We ran DFT (r2SCAN) on a (112̄0)-oriented rhombohedral HfCuNS surface [R3̄m] (7.2 Å film) and found that its mean distance to the nearest neighbour is 2.122 Å, its distance between the film's outermost nuclei is 6.991 Å and its shortest distance between two atoms is 2.016 Å.